Calculated properties

When hexagonal Dy₃BeCrS₇ in No. 173 is calculated with DFT-r2SCAN, the F_vib(50 K) is 42 meV per atom, the F_vib(100 K) is 39 meV per atom, the F_vib(200 K) is 25 meV per atom, the F_vib(298 K) is 0.0 meV per atom, the F_vib(600 K) is -116 meV per atom and the F_vib(1000 K) is -328 meV per atom. When tetragonal SrAu₂Ge₂ in No. 139 is calculated with DFT-r2SCAN, the F_vib(50 K) is 17 meV per atom, the F_vib(100 K) is 9 meV per atom, the F_vib(200 K) is -22 meV per atom, the F_vib(298 K) is -65 meV per atom, the F_vib(600 K) is -242 meV per atom and the F_vib(1000 K) is -535 meV per atom. We ran DFT-r2SCAN on cubic SrIn₂O₄ in No. 227 and found that its F_vib(50 K) is 55 meV per atom, its F_vib(100 K) is 53 meV per atom, its F_vib(200 K) is 41 meV per atom, its F_vib(298 K) is 22 meV per atom, its F_vib(600 K) is -77 meV per atom and its F_vib(1000 K) is -265 meV per atom. When monoclinic Cs₃GaSe₃ in No. 14 is calculated with r²SCAN+rVV10, the F_vib(50 K) is 16 meV per atom, the F_vib(100 K) is 6 meV per atom, the F_vib(200 K) is -28 meV per atom, the F_vib(298 K) is -73 meV per atom, the F_vib(600 K) is -258 meV per atom and the F_vib(1000 K) is -562 meV per atom. We ran DFT-r2SCAN on ordered inverse spinel Zn₂SnO₄ in No. 91 and found that its F_vib(50 K) is 63 meV per atom, its F_vib(100 K) is 61 meV per atom, its F_vib(200 K) is 52 meV per atom, its F_vib(298 K) is 35 meV per atom, its F_vib(600 K) is -54 meV per atom and its F_vib(1000 K) is -228 meV per atom. When rhombohedral CaTi₄(AsO₄)₆ in No. 148 is calculated with DFT-r2SCAN, the F_vib(50 K) is 77 meV per atom, the F_vib(100 K) is 75 meV per atom, the F_vib(200 K) is 66 meV per atom, the F_vib(298 K) is 51 meV per atom, the F_vib(600 K) is -31 meV per atom and the F_vib(1000 K) is -193 meV per atom. When Sr6YMn(BO3)6 in P-1 is calculated with r²SCAN+U, the F_vib(50 K) is 87 meV per atom, the F_vib(100 K) is 86 meV per atom, the F_vib(200 K) is 76 meV per atom, the F_vib(298 K) is 60 meV per atom, the F_vib(600 K) is -21 meV per atom and the F_vib(1000 K) is -181 meV per atom. We ran r²SCAN+rVV10 on Ba2SrCaSe4 in P2/m and found that its F_vib(50 K) is 21 meV per atom, its F_vib(100 K) is 15 meV per atom, its F_vib(200 K) is -11 meV per atom, its F_vib(298 K) is -49 meV per atom, its F_vib(600 K) is -209 meV per atom and its F_vib(1000 K) is -480 meV per atom. We ran DFT-r2SCAN on KFeS2 in C2/c and found that its F_vib(50 K) is 34 meV per atom, its F_vib(100 K) is 30 meV per atom, its F_vib(200 K) is 10 meV per atom, its F_vib(298 K) is -20 meV per atom, its F_vib(600 K) is -155 meV per atom and its F_vib(1000 K) is -392 meV per atom. When rhombohedral YRhF₆ in No. 148 is calculated with DFT-r2SCAN, the F_vib(50 K) is 52 meV per atom, the F_vib(100 K) is 50 meV per atom, the F_vib(200 K) is 37 meV per atom, the F_vib(298 K) is 15 meV per atom, the F_vib(600 K) is -90 meV per atom and the F_vib(1000 K) is -286 meV per atom. We ran DFT-r2SCAN on scheelite-type SrZnF₄ and found that its F_vib(50 K) is 43 meV per atom, its F_vib(100 K) is 40 meV per atom, its F_vib(200 K) is 24 meV per atom, its F_vib(298 K) is -1 meV per atom, its F_vib(600 K) is -118 meV per atom and its F_vib(1000 K) is -331 meV per atom. We ran DFT-r2SCAN on Ag2GeTeO6 in P-31c and found that its F_vib(50 K) is 64 meV per atom, its F_vib(100 K) is 61 meV per atom, its F_vib(200 K) is 48 meV per atom, its F_vib(298 K) is 28 meV per atom, its F_vib(600 K) is -69 meV per atom and its F_vib(1000 K) is -253 meV per atom. When triclinic Cr(SeO₃)F in No. 2 is calculated with r²SCAN+U, the F_vib(50 K) is 69 meV per atom, the F_vib(100 K) is 68 meV per atom, the F_vib(200 K) is 59 meV per atom, the F_vib(298 K) is 43 meV per atom, the F_vib(600 K) is -41 meV per atom and the F_vib(1000 K) is -208 meV per atom. When trigonal Ba₃Zr₂TiO₉ in No. 164 is calculated with DFT-r2SCAN, the F_vib(50 K) is 54 meV per atom, the F_vib(100 K) is 52 meV per atom, the F_vib(200 K) is 40 meV per atom, the F_vib(298 K) is 19 meV per atom, the F_vib(600 K) is -82 meV per atom and the F_vib(1000 K) is -273 meV per atom. When ZnTaO3F in P-1 is calculated with DFT-r2SCAN, the F_vib(50 K) is 63 meV per atom, the F_vib(100 K) is 61 meV per atom, the F_vib(200 K) is 50 meV per atom, the F_vib(298 K) is 31 meV per atom, the F_vib(600 K) is -65 meV per atom and the F_vib(1000 K) is -247 meV per atom. We ran r²SCAN+U on monoclinic RbVF₄·2H₂O in No. 15 and found that its F_vib(50 K) is 141 meV per atom, its F_vib(100 K) is 139 meV per atom, its F_vib(200 K) is 128 meV per atom, its F_vib(298 K) is 112 meV per atom, its F_vib(600 K) is 30 meV per atom and its F_vib(1000 K) is -124 meV per atom. When tetragonal Y₂Ti₂O₅S₂ in No. 139 is calculated with DFT-r2SCAN, the F_vib(50 K) is 59 meV per atom, the F_vib(100 K) is 58 meV per atom, the F_vib(200 K) is 48 meV per atom, the F_vib(298 K) is 30 meV per atom, the F_vib(600 K) is -61 meV per atom and the F_vib(1000 K) is -240 meV per atom. We ran DFT-r2SCAN on WC-type RuB and found that its F_vib(50 K) is 72 meV per atom, its F_vib(100 K) is 72 meV per atom, its F_vib(200 K) is 66 meV per atom, its F_vib(298 K) is 53 meV per atom, its F_vib(600 K) is -22 meV per atom and its F_vib(1000 K) is -175 meV per atom. When ZnH2Se2O8 in P21/c is calculated with DFT-r2SCAN, the F_vib(50 K) is 108 meV per atom, the F_vib(100 K) is 106 meV per atom, the F_vib(200 K) is 97 meV per atom, the F_vib(298 K) is 80 meV per atom, the F_vib(600 K) is 0.0 meV per atom and the F_vib(1000 K) is -157 meV per atom. We ran r²SCAN+U on BiCrWO6 in P42nm and found that its F_vib(50 K) is 65 meV per atom, its F_vib(100 K) is 63 meV per atom, its F_vib(200 K) is 53 meV per atom, its F_vib(298 K) is 36 meV per atom, its F_vib(600 K) is -54 meV per atom and its F_vib(1000 K) is -228 meV per atom. When monoclinic NdHo₃S₆ in No. 11 is calculated with DFT-r2SCAN, the F_vib(50 K) is 34 meV per atom, the F_vib(100 K) is 30 meV per atom, the F_vib(200 K) is 12 meV per atom, the F_vib(298 K) is -16 meV per atom, the F_vib(600 K) is -145 meV per atom and the F_vib(1000 K) is -376 meV per atom. We ran DFT-r2SCAN on monoclinic MnSc₂Se₂S₂ in No. 8 and found that its F_vib(50 K) is 34 meV per atom, its F_vib(100 K) is 31 meV per atom, its F_vib(200 K) is 14 meV per atom, its F_vib(298 K) is -13 meV per atom, its F_vib(600 K) is -139 meV per atom and its F_vib(1000 K) is -365 meV per atom. We ran r²SCAN+rVV10 on tetragonal RbKNa₂S₂ in No. 99 and found that its F_vib(50 K) is 27 meV per atom, its F_vib(100 K) is 22 meV per atom, its F_vib(200 K) is 0.0 meV per atom, its F_vib(298 K) is -33 meV per atom, its F_vib(600 K) is -177 meV per atom and its F_vib(1000 K) is -429 meV per atom. When MgNiMn3O8 in R-3m is calculated with r²SCAN+U, the F_vib(50 K) is 78 meV per atom, the F_vib(100 K) is 78 meV per atom, the F_vib(200 K) is 73 meV per atom, the F_vib(298 K) is 61 meV per atom, the F_vib(600 K) is -7 meV per atom and the F_vib(1000 K) is -151 meV per atom.